Computed values

Compound & Space group & Method & Remark & Result & experimental value \\
\hline
tetrataenite (NiFe) & - & BEEF-vdW & - & density of states within about 0.4 eV of the Fermi level 0.754 states/eV per atom; spin polarisation near the Fermi level -47.66 %; largest spin moment on one atom 2.655 μB & Fe0.5Ni0.5 (alloy, Fm-3m): ordered moment 2.54 μB (single crystal, for Fe, 300 K, disordered, neutron scattering) \\
Mn4Pt2CuAg & C222 & r²SCAN & not the ground state & volume 15.0 Å³/atom & - \\